First-principles data

Within TASK, the (110) facet of In2AsBi (#122) (4.6 Å thick) is found to have an IP of 4.82 eV.